RuAl (Pm-3m), Ar trapped at a vacancy of Al, Ar next to 7 Al and 7 Ru, one Ru atom moved from its own site to a site of Al
functional: RPBE on rescaled r²SCAN geometries
remark: not checked against measurements; the small cell strains the interstitial, raising its energy; the lone vacancy reconstructs, with one Ru atom moved from its own site to a site of Al
binding energy of interstitial Ar to the vacancy (positive if they attract, without zero-point energy): 5.57 eV
binding energy of interstitial Ar to the vacancy (positive if they attract, with zero-point energy from r2SCAN): 5.59 eV